| Compound | Case | Theory | Remark | Result |
|---|---|---|---|---|
| adlayer of atomic Si on Ni/Si-terminated NiSi(010) (axes b < a < c) | cell cross-section 1.16 nm^2 | r²SCAN+rVV10//rev-vdW-DF2 | not checked against measurements; at best metastable in rev-vdW-DF2 | mean energy of formation per adsorbate from SiH4(g) and H2(g) at 15.6 per nm² -0.26 eV; mean energy of formation per adsorbate from SiH4(g) and H2(g) at 17.3 per nm² -0.06 eV |
| adlayer of atomic Ni on Ni(111) | cell cross-section 0.85 nm^2 | rev-vdW-DF2 | not checked against measurements | E_form per adsorbate (mean, 1.2 nm⁻², μ_Ni = bulk Ni) 1.17 eV; E_form per adsorbate (mean, 18.9 nm⁻², μ_Ni = bulk Ni) 0.01 eV |
| an adlayer of atomic I on Sc/Si-terminated ScSi(010) (axes c < a < b) | 1.16 nm² cell | RPBE//rev-vdW-DF2 | not checked against measurements; the program warned about an electronic state | adlayer formation energy per adsorbate at 6.0/nm², with gas-phase I2 as the reference state -1.82 eV; adlayer formation energy per adsorbate at 6.9/nm², with gas-phase I2 as the reference state -1.67 eV |
| CH3C* on Ru(10-15) | cell cross-section 1.35 nm^2 | RPBE//rev-vdW-DF2 | - | mean energy of formation per adsorbate from CH4(g) and H2(g) at 10.3 per nm² 2.42 eV; mean energy of formation per adsorbate from CH4(g) and H2(g) at 11.1 per nm² 2.59 eV; mean energy of formation per adsorbate from CH4(g) and H2(g) at 11.8 per nm² 2.81 eV |
| an adlayer of SiCl on Cu(111) | 0.9 nm² cell | optB88-vdW//rev-vdW-DF2 | at best metastable in rev-vdW-DF2 | coverage-dependent average formation energy per adsorbate, θ = 7.8 nm⁻², relative to SiH4, HCl and H2 in the gas phase -1.20 eV; coverage-dependent average formation energy per adsorbate, θ = 8.9 nm⁻², relative to SiH4, HCl and H2 in the gas phase -1.12 eV |
| SiH adsorbed on Co/Si-terminated CoSi2(110) | cell cross-section 1.21 nm^2 | RPBE//rev-vdW-DF2 | not checked against measurements; at best metastable in rev-vdW-DF2 | mean energy of formation per adsorbate from SiH4(g) and H2(g) at 12.4 per nm² -0.17 eV; mean energy of formation per adsorbate from SiH4(g) and H2(g) at 13.2 per nm² -0.06 eV; mean energy of formation per adsorbate from SiH4(g) and H2(g) at 14.0 per nm² 0.01 eV |
| BH* on Ir(211) | cell cross-section 1.09 nm^2 | r²SCAN+rVV10//rev-vdW-DF2 | - | mean energy of formation per adsorbate from BH3(g) and H2(g) at 20.1 per nm² -1.85 eV; mean energy of formation per adsorbate from BH3(g) and H2(g) at 21.0 per nm² -1.77 eV; mean energy of formation per adsorbate from BH3(g) and H2(g) at 21.9 per nm² -1.71 eV; mean energy of formation per adsorbate from BH3(g) and H2(g) at 23.8 per nm² -1.57 eV |
| CH3O adlayer on the Si-terminated HfSi(210) surface (b < c < a) | cell cross-section 1.07 nm^2 | r²SCAN+rVV10//rev-vdW-DF2 | not checked against measurements; the surface itself rearranges; lies above a mixture of thinner and denser layers in rev-vdW-DF2; may be far too high, as forms that rebuild the surface were set aside | coverage-dependent average formation energy per adsorbate, θ = 13.1 nm⁻², relative to CH4, H2O and H2 in the gas phase 0.80 eV |
| adlayer of atomic N on Al-terminated D023-ZrAl3(110) | cell cross-section 1.47 nm^2 | rev-vdW-DF2 | not checked against measurements; the surface itself rearranges; lies above a mixture of thinner and denser layers in rev-vdW-DF2 | adlayer formation energy per adsorbate at 4.1/nm², with gas-phase N2 as the reference state -1.29 eV; adlayer formation energy per adsorbate at 6.1/nm², with gas-phase N2 as the reference state -1.22 eV |
| Al3Sc(111) (Al/Sc termination) with a cyclopentadienyl adlayer | cell cross-section 1.16 nm^2 | rev-vdW-DF2 | not checked against measurements; the surface itself rearranges | mean energy of formation per adsorbate from CH4(g) and H2(g) at 3.4 per nm² 4.62 eV |
| an adlayer of OH on Si-terminated TaSi2(10-12) | 1.53 nm² cell | r²SCAN+rVV10//rev-vdW-DF2 | not checked against measurements; the surface itself rearranges; may be far too high, as forms that rebuild the surface were set aside | mean energy of formation per adsorbate from H2O(g) and H2(g) at 13.8 per nm² -1.12 eV; mean energy of formation per adsorbate from H2O(g) and H2(g) at 17.7 per nm² -1.02 eV |
| an adlayer of atomic Br on Si-terminated TiSi(210) (axes b < c < a) | 0.97 nm² cell | optB88-vdW//rev-vdW-DF2 | not checked against measurements | adlayer formation energy per adsorbate at 1.0/nm², with gas-phase Br2 as the reference state -2.06 eV; adlayer formation energy per adsorbate at 2.1/nm², with gas-phase Br2 as the reference state -2.06 eV; adlayer formation energy per adsorbate at 4.1/nm², with gas-phase Br2 as the reference state -2.03 eV; adlayer formation energy per adsorbate at 6.2/nm², with gas-phase Br2 as the reference state -1.90 eV; adlayer formation energy per adsorbate at 7.2/nm², with gas-phase Br2 as the reference state -1.84 eV; adlayer formation energy per adsorbate at 8.2/nm², with gas-phase Br2 as the reference state -1.69 eV |